DFT results

[DFT-r2SCAN] substitutional Co at the Ir site of the Σ5 (310)[001] symmetric tilt grain boundary in CsCl-type IrAl, lowest-energy site, one solute atom per 0.85 nm²: d_min(Co-Al) at the Co solute = 2.46 Å, d_min(Co-Ir) at the Co solute = 2.91 Å, Bader charge of solute Co = -0.98 e, atomic magnetic moment of the Co solute, Hirshfeld partitioning = 1.29 Bohr magnetons, Voronoi volume of the Co solute = 12.9 Å³